Simulation summary

ωB97M-V/SMD//B3LYP-D4 run on water attack on B(OH)F–OSi(OH)3 with B–O bond rupture in the aqueous phase (molecular model of borosilicate glass), associative pathway in pure water, 3 extra explicit H2O (remark: this method missed its lab check) finished: ΔG‡ at 25 °C (maximum rise in G from the reactants or any prior minimum) = 29.0 kJ mol⁻¹, log10 of the pseudo-first-order Eyring rate constant per bond in s⁻¹ at 25 °C in pure water = 7.7
r²SCAN-D4/SMD//B3LYP-D4 run on breaking of the silicon–germanium bond of Si(GeH3)(OH)2-GeH3, a cluster mimicking SiGe, by the F⁻ anion with the NH4⁺ cation in water, 3 extra explicit H2O, [preassociated etchant] = 1 M, associative mechanism (remark: this method missed its lab check; ωB97M-V's barriers for Ge and SiGe are far above those from measured etch rates) finished: ΔG‡ at 25 °C (maximum rise in G from the reactants or any prior minimum) = 32.9 kJ mol⁻¹, lg(k/s⁻¹) per bond from Eyring theory at 25 °C and c(preassociated etchant) = 1 mol/L = 7.0
r²SCAN-D4/SMD//B3LYP-D4 run on H3PO4-assisted hydrolysis of the Si–Si bond in the silicon cluster model Si(SiH3)2(OH)-SiH3 in aqueous solution, 3 additional explicit water molecules, 1 M etchant, direct pathway without adduct formation (remark: this method missed its lab check) finished: ΔG‡ at 25 °C (maximum rise in G from the reactants or any prior minimum) = 118.9 kJ mol⁻¹, log10 of the pseudo-first-order Eyring rate constant per bond in s⁻¹ at 25 °C and 1 mol/L etchant = -8.0
LC-ωPBE-D3(BJ)/SMD//B3LYP-D4 run on aqueous-phase scission of the germanium–silicon bond in GeH(SiH3)2-SiH3 (a molecular model for SiGe) by the OH⁻ ion, 3 additional explicit water molecules, 1 M etchant, direct pathway without adduct formation (remark: this method missed its lab check; ωB97M-V's barriers for Ge and SiGe are far above those from measured etch rates) finished: ΔG‡ at 25 °C (maximum rise in G from the reactants or any prior minimum) = 141.2 kJ mol⁻¹, log10 of the pseudo-first-order Eyring rate constant per bond in s⁻¹ at 25 °C and 1 mol/L etchant = -11.9
LC-ωPBE-D3(BJ)/SMD//B3LYP-D4 run on aqueous cleavage of the Si-O bond of Si(OH)-O at a corner of the cage Si4O6, whose other corners bear H (a cluster model of SiO2) by acid hydrolysis with H3O⁺, 3 additional explicit water molecules, 1 M etchant, associative mechanism (remark: this method missed its lab check; probably too high, as the hydronium must stay beside the bond) finished: ΔG‡ at 25 °C (maximum rise in G from the reactants or any prior minimum) = 72.1 kJ mol⁻¹, log10 of the pseudo-first-order Eyring rate constant per bond in s⁻¹ at 25 °C and 1 mol/L etchant = 0.2
LC-ωPBE-D3(BJ)/SMD//B3LYP-D4 run on Ti-O bond breaking by acid hydrolysis (H3O⁺, aqueous) in the Ti(OH)2F-OTi(OH)3 cluster model of TiO2, microsolvated by 3 additional H2O, c(etchant) = 1 mol/L, bond hydrolysis (remark: this method missed its lab check; the metal has fewer neighbors than in many solids, so may react far more easily than its film; the metal may hold too few waters; ωB97M-V's barriers on metals are below measured ones; forms with a further bridge, which can be much lower, were left out) finished: ΔG‡ at 25 °C (maximum rise in G from the reactants or any prior minimum) = 35.4 kJ mol⁻¹, log10 of the pseudo-first-order Eyring rate constant per bond in s⁻¹ at 25 °C and 1 mol/L etchant = 6.6
PBE0-D3(BJ)/SMD//B3LYP-D4 run on aqueous cleavage of the Si-H bond of Si-H on the dimer of a nine-atom cage cut from Si(100) and capped with H (a cluster model of silicon) by HF2⁻, 3 added explicit waters, c(etchant) = 1 mol/L, direct no-adduct path instead of the lowest path located (remark: this method missed its lab check) finished: ΔG‡ at 25 °C (maximum rise in G from the reactants or any prior minimum) = 122.3 kJ mol⁻¹
LC-ωPBE-D3(BJ)/SMD//B3LYP-D4 run on the aqueous cleavage of the Ge-Ge bond of GeH2(OH)-GeH3 (a cluster model of germanium) by HF, 3 further explicit waters, etchant at 1 mol/L, an alternative to the lowest path found, direct path with no adduct (remark: this method missed its lab check; ωB97M-V's barriers for Ge and SiGe are far above those from measured etch rates) finished: ΔG‡ at 25 °C (maximum rise in G from the reactants or any prior minimum) = 159.1 kJ mol⁻¹
ωB97M-V/SMD//B3LYP-D4 run on Si–Sn bond cleavage in SiF3-SnH3 (a cluster model of SiGeSn) by HF in aqueous solution, extra explicit waters: 3, etchant: 1 M, mechanism: associative, path: alternative to the lowest found (remark: this method missed its lab check) finished: ΔG‡ at 25 °C (maximum rise in G from the reactants or any prior minimum) = 59.8 kJ mol⁻¹
ωB97M-V/SMD//B3LYP-D4 run on breaking of the Ge-H bond by aqueous HF2⁻ in germanium modeled as the cluster GeH(GeH3)(OH)-H, 3 additional explicit water molecules, 1 M etchant, direct pathway without adduct formation (remark: this method missed its lab check; ωB97M-V's barriers for Ge and SiGe are far above those from measured etch rates) finished: ΔG‡ at 25 °C (maximum rise in G from the reactants or any prior minimum) = 117.5 kJ mol⁻¹, log10 of the pseudo-first-order Eyring rate constant per bond in s⁻¹ at 25 °C and 1 mol/L etchant = -7.8, log_10 of the per-bond second-order Eyring rate constant (M⁻¹ s⁻¹) at 25 °C in the dilute limit = -7.8
ωB97M-V/C-PCM//B3LYP-D4 run on Si–N bond cleavage in Si(CH3)(OH)2-NHSiH3 (a cluster model of SiCN) by H3PO4 in aqueous solution, 3 additional explicit water molecules, 1 M etchant, associative mechanism (remark: this method missed its lab check; ωB97M-V's Si-N barriers are far below those from measured etch rates) finished: ΔG‡ at 25 °C (maximum rise in G from the reactants or any prior minimum) = 42.2 kJ mol⁻¹, log10 of the pseudo-first-order Eyring rate constant per bond in s⁻¹ at 25 °C and 1 mol/L etchant = 5.4
PBE0-D3(BJ)/SMD//B3LYP-D4 run on the aqueous cleavage of the Si-N bond of Si(NH2)3-NHSiH3 (a cluster model of silicon nitride) by acid hydrolysis with H3O⁺, 3 further explicit waters, etchant at 1 mol/L, associative path (remark: this method missed its lab check; probably overstates the barrier, as another protonated group would leave first; another path, with a much lower barrier, may be taken instead; ωB97M-V's Si-N barriers are far below those from measured etch rates) finished: ΔG‡ at 25 °C (maximum rise in G from the reactants or any prior minimum) = 58.1 kJ mol⁻¹, log10 of the pseudo-first-order Eyring rate constant per bond in s⁻¹ at 25 °C and 1 mol/L etchant = 2.6
PBE0-D3(BJ)/SMD//B3LYP-D4 run on aqueous-phase Si–Cl bond cleavage by H2O in a SiH(SiH3)2–Cl cluster representing silicon after halogen etching, +3 explicit H2O, pure H2O, direct, no adduct, not the lowest path found (remark: this method missed its lab check) finished: ΔG‡ at 25 °C (maximum rise in G from the reactants or any prior minimum) = 36.2 kJ mol⁻¹
ωB97M-V/SMD//B3LYP-D4 run on NH3-aided aqueous reaction of water with the SiO2 model cluster SiF3-OSiH3 that breaks the Si–O bond, extra explicit waters: 3, etchant: 1 M, mechanism: associative, path: alternative to the lowest found (remark: this method missed its lab check) finished: ΔG‡ at 25 °C (maximum rise in G from the reactants or any prior minimum) = 59.7 kJ mol⁻¹
LC-ωPBE-D3(BJ)/SMD//B3LYP-D4 run on aqueous cleavage of the Ti-N bond of Ti(OOH)(OH)2-NHTi(OH)3 (a cluster model of titanium nitride in peroxide) by H2O2 (keeping its O-O bond), explicit solvation by 3 further H2O, 1 mol dm⁻³ etchant, mechanism in which the metal first coordinates the new ligand (remark: this method missed its lab check; the metal has fewer neighbors than in many solids, so may react far more easily than its film; the metal may hold too few waters; ωB97M-V's barriers on metals are below measured ones; forms with a further bridge, which can be much lower, were left out) finished: ΔG‡ at 25 °C (maximum rise in G from the reactants or any prior minimum) = 60.1 kJ mol⁻¹, log10 of the pseudo-first-order Eyring rate constant per bond in s⁻¹ at 25 °C and 1 mol/L etchant = 2.3
ωB97M-V/SMD//B3LYP-D4 run on combined attack of H3PO4(aq) and H3O⁺(aq) that cleaves the Si–N bond in silicon nitride modeled as the cluster Si(NH2)3-NHSiH3, 3 extra explicit H2O, [preassociated etchant] = 1 M, associative mechanism (remark: this method missed its lab check; probably overstates the barrier, as another protonated group would leave first; ωB97M-V's Si-N barriers are far below those from measured etch rates) finished: ΔG‡ at 25 °C (maximum rise in G from the reactants or any prior minimum) = 42.2 kJ mol⁻¹, lg(k/s⁻¹) per bond from Eyring theory at 25 °C and c(preassociated etchant) = 1 mol/L = 5.4
LC-ωPBE-D3(BJ)/SMD//B3LYP-D4 run on Ge-H oxidation step for SiGe in aqueous PAA (peracetic acid) modeled with the GeH(SiH3)F-H cluster, explicit solvation by 3 extra waters, 1 molar etchant, oxidation in more than one elementary step (remark: this method missed its lab check; B3LYP-D4 and ωB97M-V disagree, so the saddle may be misplaced; ωB97M-V's barriers for Ge and SiGe are far above those from measured etch rates) finished: ΔG‡ at 25 °C (maximum rise in G from the reactants or any prior minimum) = 153.5 kJ mol⁻¹, log10 of the pseudo-first-order Eyring rate constant per bond in s⁻¹ at 25 °C and 1 mol/L etchant = -14.1
ωB97M-V/C-PCM//B3LYP-D4 run on Si–C bond-breaking reaction of Si(OH)2F-CH2SiH3 (a cluster modeling SiC or SiCO) with HF2⁻ in water, extra explicit waters: 3, etchant: 1 M, mechanism: associative, path: alternative to the lowest found (remark: this method missed its lab check) finished: ΔG‡ at 25 °C (maximum rise in G from the reactants or any prior minimum) = 146.0 kJ mol⁻¹
ωB97M-V/SMD//B3LYP-D4 run on Si-N cleavage reaction in the SiN_x wet etch by aqueous HF (model cluster Si(OH)3-NHSiF3), extra explicit waters: 3, etchant: 1 M, mechanism: associative, path: alternative to the lowest found (remark: this method missed its lab check; ωB97M-V's Si-N barriers are far below those from measured etch rates) finished: ΔG‡ at 25 °C (maximum rise in G from the reactants or any prior minimum) = 57.2 kJ mol⁻¹
ωB97M-V/C-PCM//B3LYP-D4 run on aqueous-phase reaction of HF with Si(SiH3)2F-SiH3 (Si cluster model) that breaks the Si-Si bond, 3 additional explicit water molecules, 1 M etchant, associative mechanism (remark: this method missed its lab check; the vibrations don't confirm a saddle) finished: ΔG‡ at 25 °C (maximum rise in G from the reactants or any prior minimum) = 100.2 kJ mol⁻¹, log10 of the pseudo-first-order Eyring rate constant per bond in s⁻¹ at 25 °C and 1 mol/L etchant = -4.8
ωB97M-V/SMD//B3LYP-D4 run on the aqueous cleavage of the Sc-O bond of ScF2(H2O)-OSc(OH)2(H2O) (a cluster model of Sc2O3) by HF, 3 further explicit waters, etchant at 1 mol/L, a path on which the metal first binds the new group (remark: this method missed its lab check; rough, as its top isn't a saddle; the metal has fewer neighbors than in many solids, so may react far more easily than its film; the metal may hold too few waters; ωB97M-V's barriers on metals are below measured ones; forms with a further bridge, which can be much lower, were left out) finished: ΔG‡ at 25 °C (maximum rise in G from the reactants or any prior minimum) = 52.9 kJ mol⁻¹, log10 of the pseudo-first-order Eyring rate constant per bond in s⁻¹ at 25 °C and 1 mol/L etchant = 3.5
LC-ωPBE-D3(BJ)/SMD//B3LYP-D4 run on breaking of the Si-O bond of SiF2-O by HF under aqueous conditions in strained SiO2 modeled as the cyclic cluster SiF2O(SiH2O), microsolvated by 3 additional waters, etchant at 1 mol L⁻¹, second alternative to the lowest-energy path found, associative mechanism (remark: this method missed its lab check; rough, as a constrained structure stands in for a saddle) finished: ΔG‡ at 25 °C (maximum rise in G from the reactants or any prior minimum) = 41.5 kJ mol⁻¹
LC-ωPBE-D3(BJ)/SMD//B3LYP-D4 run on Si-N bond breaking by H2O (aqueous, Si3N4 cluster model Si(NH2)2F-NHSiH3), 1 further explicit water, in pure water, an alternative to the lowest path found, associative path (remark: this method missed its lab check; ωB97M-V's Si-N barriers are far below those from measured etch rates) finished: ΔG‡ at 25 °C (maximum rise in G from the reactants or any prior minimum) = 72.2 kJ mol⁻¹
r²SCAN-D4/SMD//B3LYP-D4 run on the aqueous cleavage of the Si-O bond of Si(OH)2-O in the ring Si(OH)2O(Si(OH)2O)2 (a cluster model of strained SiO2) by water (helped by H3PO4), 3 further explicit waters, etchant at 1 mol/L, associative path (remark: this method missed its lab check) finished: ΔG‡ at 25 °C (maximum rise in G from the reactants or any prior minimum) = 55.7 kJ mol⁻¹, log10 of the pseudo-first-order Eyring rate constant per bond in s⁻¹ at 25 °C and 1 mol/L etchant = 3.0